First-principles data

[PBE+D3(BJ)] ordered WSe1.5Te0.5 (space group P3m1, no. 156): lattice constant a = 3.329 Å, unit-cell parameter c = 13.01 Å